First-principles data

HSE06 predicts that rhombohedral Sr2LaTaO6 (R-3, No. 148) (with the lattice vectors of Ca2LaTaO6) has a calculated bandgap energy of 5.43 eV. optB86b-vdW gives C2H6Hg (P21/c) a calculated E_g (direct) of 4.097 eV. TM gives Sc4PtAu2Ga (R-3m) (on the lattice of Sc4PtCu2Ga) a density of states within about 0.2 eV of the Fermi energy of 0.658 states/eV per atom. r²SCAN predicts that trigonal La3BiSe2 (P-3m1, No. 164) (+1.5% biaxial strain in (0001), no Poisson relaxation) has a nearest-neighbor distance averaged over all atoms of 3.151 Å, a shortest Bi–X distance (X in the first shell) of 3.285 Å and a largest Bi–ligand distance in the first coordination shell of 3.285 Å. PBEsol+DMFT predicts that monoclinic CuSiS2Se (C2/m, No. 12) ((001)-plane biaxial strain: +1.2%) has a maximum dynamically screened moment of a d shell in the paramagnetic state of 0.083 μB, a largest instantaneous d-electron local moment of 0.460 μB and a quasiparticle mass enhancement factor m*/m_b of 1.051. BEEF-vdW gives CrPt4NiP (P4/mmm) a volume of 14.9 Å³ per atom. r2SCANh gives tetragonal K4Mg4As2BiSb (I4mm, No. 107) a calculated bandgap energy of 1.75 eV. PBEsol+DMFT predicts that trigonal Ni5Co2SiGe3 (P3m1, No. 156) (shear strain of +3.6% between the [1-100] and [11-20] directions) has a maximum dynamically screened moment of a d shell in the paramagnetic state of 0.256 μB, a largest instantaneous d-electron local moment of 1.426 μB and a quasiparticle mass enhancement factor m*/m_b of 1.406.